First-principles data

## alpha-aluminum oxide (R3̄c), F incorporated on the O sublattice paired with Ca incorporated on the Al sublattice (F_O–Ca_Al), charge 0, atom: Ca with 5 O at 2.06 to 2.28 Å and 1 F at 2.09 Å, part of the defect
r2SCAN ΔSCF results
remark: such values missed their lab check, which had only other elements
core-level Ca 2p binding-energy shift (relative to Ca on Al's site at charge -1): 0.99 eV
initial-state part of the Ca 2p shift (relative to Ca on Al's site at charge -1): 0.95 eV
final-state (screening) part of the Ca 2p shift (relative to Ca on Al's site at charge -1): 0.04 eV